Calculated properties

crystal & symmetry & theory & E$_{f}$ [eV per atom] \\
\hline
NaYI4 & P2/m & r2SCAN+rVV10 & -1.6 \\